## 4H-SiC, As at an interstitial site (Asᵢ), 4H polytype, defect charge 0, 1 unpaired electron, 1e20 cm⁻³, mean over directions
HSE06 (partly with r²SCAN force constants) + T-matrix and Boltzmann transport results
remark: the same calculation in r2SCAN missed its lab check; leaves out scattering by the defect's spin or reorientation; from a small supercell, whose images affect the defect strongly
decrease in the lattice contribution to the thermal conductivity at room temperature: 69 %
excess thermal resistivity at room temperature: 4.8 m K/kW

## AuAl₂ (Fm3̄m, No. 225), Au-site Hf (HfAu)
DFT-r2SCAN results
q_Bader(Hf): 0.12 e
magnetic moment on the Hf atom: 0 Bohr magnetons
defect relaxation volume: 8.3 Å^3
shortest Hf-Al interatomic distance: 2.66 Å

## H atom in an interstitial position near the boundary between orthorhombic Hf₀.₅Zr₀.₅O₂(100) and amorphous Al₂O₃, 0.9 Å into the orthorhombic Hf0.5Zr0.5O2 from interface 2, bonded to 1 O at charge +1, bonded to 1 Al + 1 Hf + 1 Zr at charge -1
DFT-HSE06 results
remark: one site in one model; shallow levels aren't counted
stable charge q for EF at the VBM of orthorhombic Hf₀.₅Zr₀.₅O₂: 1 e
stable charge state with the Fermi level at the CBM of orthorhombic Hf₀.₅Zr₀.₅O₂: -1 e

## bare (111)-oriented copper surface, N atom (in C6H18N3Sn; bonded to 2 C and Sn, and to Cu of the surface) of reacted Sn(NMe2)4 (split into C6H18N3Sn (on Cu) and C2H6N (on Cu)), adsorbed at an areal density of 0.67/nm²
RPBE ΔSCF on r²SCAN+rVV10 geometries results
remark: not checked against measurements; other products may be lower
work-function-corrected N 1s binding energy shift (adsorbate-free surface Φ added) from N bonded to 2 C and Sn in tetrakis(dimethylamido)tin(IV) vapour: -0.75 eV

## In_Ti in Ti₅Si₃(0001) (Si/Ti-terminated, site depth 3.8 Å)
RPBE on rescaled rev-vdW-DF2 geometries results
remark: the same calculation in rev-vdW-DF2 missed its lab check on pure metals
ΔE for host + InH₃(g) → host with In in place of one Ti + 3/2 H₂(g) + Ti(s): 0.92 eV

## Ge dangling bond back-bonded to two Ge and one O near the Al₂O₃/Ge(001) interface, 0.9 Å into the Ge from interface 1, the upper (001) face of Ge against Al2O3, total charge -1, reaction: Ge-H + H in a bond of the channel → bare Ge + H2
HISS + transition-state theory with a kT/h prefactor results
remark: one path at one site in one model; not checked against measurements
zero-point-corrected log10 of the reverse reaction rate in s⁻¹ at 125 °C: -8.0
zero-point-corrected log10 of the reverse reaction rate in s⁻¹ at 400 °C: 0.8

## freestanding anatase (I41/amd) TiO₂ (101) slab with 6 cation layers, bare 2×1 supercell of 39 Å² with 1 Hf substituting for Ti, dopants at mid-film
one-shot HSE06 on r²SCAN+rVV10 orbitals and geometries results
remark: not checked against measurements; one-shot gaps come out too wide in this compound; the k-mesh can miss a band edge
χ (face with higher E_vac): 4.26 eV
EA (lower-vacuum-level face): 4.18 eV
theoretical E_gap (counting any surface states): 4.2 eV

## aqueous oxidation of the Si-Si bond of Si(OH)3-SiH2CH3 (a cluster model of carbon-doped silicon) by H2O2, with 3 extra water molecules treated explicitly, 1 mol L⁻¹ etchant, oxidation via a multistep mechanism
LC-ωPBE-D3(BJ)/SMD//B3LYP-D4 results
remark: this method missed its lab check
activation free energy at 25 °C (largest rise from the reactants or any earlier minimum): 126.5 kJ mol⁻¹
log10 of the Eyring rate constant per bond (s⁻¹) at 25 °C and 1 M etchant: -9.4

## RuAl (Pm3̄m, No. 221), kink in a ledge lying along [11̄1] on the (110) surface plane, unreconstructed, from the vicinal (6 5 2̄) slab (kink spacing 8.6 Å, terrace width 8.0 Å), the kink type with 0.5 fewer Al atoms than bulk and terraces would give
DFT-PBEsol results
remark: not checked against measurements; not converged with the slab's thickness or the k-mesh; negative in at least one functional, perhaps from numerical error or the kinks' interaction; may include a rearrangement that the flat terrace's cell can't make; depends on the convention for the step's length, here its perpendicular projection
kink energy, chemical potentials midway between the pure-element limits: 958 meV

## Ni_W–H_ad defect pair in a free-standing trigonal-prismatic (2H) WSe₂ monolayer
dielectric-dependent range-separated hybrid r²SCAN results
remark: such values missed their lab check
(1+/0) CTL above the VBM: 0.69 eV
(1+/0) CTL below the CBM: 1.88 eV
vacuum-aligned ε(+1/0): -5.07 eV
(0/1-) CTL above the VBM: 1.50 eV
(0/1-) CTL below the CBM: 1.08 eV
vacuum-aligned ε(0/-1): -4.27 eV

## gaseous PH2(NHMe), name: (methylamino)phosphine
G0W0@ωB97X-D3(BJ)//ωB97X-D3(BJ) results
electron binding energy of occupied level 7, numbered downward from the highest with degenerate levels taken together: 16.4 eV

## free-standing (101̄1) film of 6 cation layers cut from hexagonal (P-3m1) La₂O₃, Miller indices referred to a 3.9 × 3.9 × 6.1 Å cell, 2×1 surface cell, 3 H₂O adsorbed per 55 Å² cell on each surface
r²SCAN+rVV10 results
remark: not checked against measurements; sensitive to the arrangement of H; the k-mesh can miss a band edge
ionization energy averaged over both surfaces: 5.36 eV
electron affinity averaged over both surfaces: 1.09 eV
theoretical E_gap (counting any surface states): 4.3 eV

## SiO₂/Si₀.₅Ge₀.₅(001) interface with the Si₀.₅Ge₀.₅ strained to Si, Si dangling bond (backed by two Si and one Ge, a model of the Pb1 centre) near the interface, 1.0 Å into the Si0.5Ge0.5 from interface 1, total charge 0, reaction: Si• + HF → Si-F + H
HISS results
remark: one path at one site in one model; not checked against measurements
total-energy change from separated reactants to separated products: 0.49 eV

## amorphous In-Zn mixed oxide with a molar In-to-Zn ratio of 5:1, O atom (bonded to 4 In; 3.28 Å from the defect) at an O vacancy (charge +2; the missing O was bonded to 1 In and 2 Zn; nearest metals In at 2.2 Å, Zn at 2.3 Å, Zn at 2.5 Å, In at 3.2 Å and In at 3.7 Å)
DFT-r2SCAN results
remark: such values missed their lab check; a learned potential made the glass
¹⁷O C_Q: 3.14 MHz
quadrupole asymmetry parameter η: 0.76

## gaseous La(NCO)3, name: tris(isocyanato)lanthanum
ωB97M-V//ωB97X-D3(BJ) results
remark: not checked against measurements
IP_vert: 10.61 eV
adiabatic ionization potential: 9.70 eV
electron affinity (vertical): 1.37 eV
EA_adiab: 1.51 eV
vertical detachment energy (VDE) of the anion: 1.74 eV

## gas-phase protolysis InCp + CH₃SH → In(CH₃S) + CpH
ωB97M-V//ωB97X-D3(BJ) results
heat of reaction ΔH at 298 K: 50.4 kJ mol⁻¹
ΔG_rxn (100 °C, 1 bar): 42.2 kJ mol⁻¹
ΔG_rxn (200 °C, 1 bar): 40.4 kJ mol⁻¹
ΔG_rxn (300 °C, 1 bar): 38.7 kJ mol⁻¹
ΔG_rxn (400 °C, 1 bar): 37.0 kJ mol⁻¹

## C_O near the interface of an a-SiO₂ layer on a-InGaZnO₄ (model #2), 1.7 Å from interface 1 on the amorphous SiO₂ side
DFT-r2SCAN results
remark: one site in one model; includes a wider rearrangement of the stack; an unsure charge correction; the same calculation in HSE06 missed its lab check
thermodynamic transition level ε(+4/+1) relative to the valence band maximum of amorphous InGaZnO₄: 1.06 eV

## Cl on O's site in amorphous InGaZnO4, at an O site originally bonded to Ga at 1.90 Å, Zn at 2.13 Å, In at 2.18 Å, In at 2.25 Å
HISS results
remark: a learned potential made the glass; not checked against measurements; one site in one model; includes a lasting rearrangement of the glass
Fermi level, counted upwards from the conduction band minimum, at which the ion takes two electrons and parts into a neutral O vacancy and a distant ion (charge +1): 0.54 eV

## the reaction Mo(PhEt)2* → Mo(PhEt)* + PhEt* on Mo(110), PhEt: ethylbenzene
harmonic transition-state theory on RPBE//rev-vdW-DF2 results
remark: an adsorbate's ring lies on the surface, and has nearly left its metal; the path may rise further; only an estimate, as no saddle converged
log10 of the reverse rate constant in s⁻¹ at 300 °C, per site at unit coverages: -20.1

## In-substituted polar orthorhombic HfO₂ with In on 6.25% of cation sites and 1.56% of the O sites vacant to compensate it, in-plane cell vectors of the polar phase's (001) plane scaled by -2% biaxial strain, own orientation of lowest energy, one special quasi-random Hf₃₀In₂O₆₃ cell
r²SCAN+rVV10 results
remark: not checked against measurements
theoretical E_gap (counting any defect levels): 3.9 eV

## the reaction SiClF2* → SiF2* + Cl* on Mo/Si-terminated tetragonal MoSi2(110)
rev-vdW-DF2 results
remark: this method missed its lab check
forward activation barrier from the adsorbed reactant: 0.05 eV

## interstitial H near the interface of HfO2/SiO2 on Si(110), 1.2 Å into the Si from interface 1, the upper (110) face of Si against SiO2, bonded to 1 O at charge +1, bonded to 1 Si at charge -1
HISS results
remark: one site in one model; a metastable level in HSE06; its depth differs with its charge; the same calculation in HSE06 missed its lab check
(+1/0) charge transition level above the Si VBM: 1.17 eV
(0/-1) charge transition level above the Si VBM: 1.31 eV

## quartz (SiO₂) (P3₂21, No. 154), complex formed by Si-site Zr and O-site N (ZrSi–NO), charge +1, atom: Zr with 6 O at 1.91 to 2.66 Å and 1 N at 2.06 Å, part of the defect
r²SCAN ΔSCF results
remark: such values missed their lab check, which had only other elements
Zr 3d core-level shift with respect to Zr_Si in the 0 charge state: 1.15 eV
Zr 3d initial-state CLS vs. Zr_Si (q = 0): 1.55 eV
final-state screening term in ΔEB(Zr 3d) relative to Zr_Si(q = 0): -0.40 eV

## H–I bond scission in adsorbed HI to give adatoms on fluorine-precovered Rh(111) (11.9 F atoms/nm²), in-plane cell area 1.01 nm²
harmonic transition-state theory on RPBE//rev-vdW-DF2 results
remark: no saddle, as the path falls straight to the products
log10 of the reverse rate constant in s⁻¹ at 300 °C, per site at unit coverages: 8.1

## monolayer MoS₂ sheet, etch step O3(g) → O (on 1 S) + O2 (near the surface, with no covalent bond to it) (O3 breaking its O-O bond), surface area of 1.40 nm² per cell
transition-state theory on RPBE//r²SCAN+rVV10 results
remark: not checked against measurements; a spin crossing wasn't calculated
log10 r (r in s⁻¹ per free site) from the gas phase at 1 Torr, 25 °C: -11.5
log10 r (r in s⁻¹ per free site) from the gas phase at 1 Torr, 250 °C: -5.3
log10 r (r in s⁻¹ per free site) from the gas phase at 1 Torr, 600 °C: -1.8

## beta-Ga₂O₃, complex formed by H at an interstitial site and Ga-site Be (Hᵢ–Be_Ga), charge +1, spin 1/2, on the Ga site with 4 O at a mean 1.84 Å, about C1 symmetry, nucleus: O with 1 Be at 1.73 Å and 2 Ga at 1.93 to 2.11 Å, with the most spin
r²SCAN on HSE06 geometries results
¹⁷O CQ: -7.90 MHz
net spin within the atom's Voronoi cell: 0.645 electrons

## HfO2 (Pca21), C on O's site next to F on O's site, charge 0, spin 1/2, on the O site with 3 Hf at a mean 2.10 Å and the O site with 4 Hf at a mean 2.18 Å, about C1 symmetry, nucleus: Hf with 6 O at 2.04 to 2.29 Å and 1 C at 2.23 Å, 2.23 Å from the atom with the most spin
DFT-HSE06 results
remark: this charge is never the stable one; the electron may be partly the host's own; the isotropic part lacks core polarization
isotropic hyperfine coupling constant of ¹⁷⁷Hf: 50.7 MHz
dipolar ¹⁷⁷Hf hyperfine coupling constant T (A∥ = a_iso + 2T): 6.64 MHz

## reaction Hf(cyclo[C(CH2)CHCHCHCH])* → Hf* + cyclo[C(CH2)CHCHCHCH]* on Si-terminated HfSi(210) (axes b < c < a)
rev-vdW-DF2 results
remark: this method puts whole depositions too far uphill
reaction energy with each species adsorbed separately: 1.70 eV

## formation of Mo(NH₂)Cl₅* and H* from Mo(NH₃)Cl₅* on the Mo/N-terminated β-Mo₂N(001) slab
rev-vdW-DF2 results
remark: this method puts whole depositions too far uphill
reaction energy with each species adsorbed separately: 0.12 eV

## amorphous TiSi2O6, one HCl molecule, at one cell's lowest site, centred 2.96 Å from the nearest atom of the undisturbed glass, closest contact H to O 2.02 Å
r²SCAN+rVV10 results
remark: not checked against measurements; a learned potential made the glass; for the intact gas, which may also react with the glass
energy of solution from the gas phase (negative if energetically favourable): -0.46 eV
zero-point energy correction to the solution energy: 0.05 eV

## amorphous Ga-Zn mixed oxide with a molar Ga-to-Zn ratio of 1:1, O atom (neighbours Ga at 1.80 Å (which has 4 O), Zn at 1.91 Å (4 O), Zn at 1.95 Å (5 O)), undefected host, quenched structure no. 6, broadening width 1 eV, energies corrected to reproduce the experimental peak in ZnO
r²SCAN with a full core hole results
remark: such values missed their lab check; a learned potential made the glass
O K-edge absorption onset at a cross section of 0.25 Mb: 532.13 eV
O K-edge XAS intensity-weighted average energy (IWAE, 528–548 eV): 538.73 eV
O K-edge XAS peak position (1st of 3 peaks): 535.0 eV
E_peak (O K-edge XAS, 2nd of 3 peaks): 541.1 eV
O K-edge absorption peak energy (3rd of 3 peaks): 546.0 eV

## zinc-blende-type GaN alloyed with Mg and Ta at cation fractions of 4.17% and 2.08%, respectively, σ = 0, single SQS configuration, Ga₄₅Mg₂TaN₄₈
DFT (LDA) results
remark: not checked against measurements
a-axis length: 4.473 Å